Calculated properties

At the HISS level, a Cr atom occupying a Hf lattice site (Cr_Hf) in baddeleyite-type hafnium oxide (net spin 3 μB at charge -1 and 4 μB at charge -2) (remark: one vibration describes it poorly; such barriers missed their lab check, and real ones can be far lower) shows a classical capture barrier from the configuration-coordinate curves (electron capture at charge -1) of 0.00 eV and a Marcus capture barrier (electron capture at charge -1) of 0.01 eV.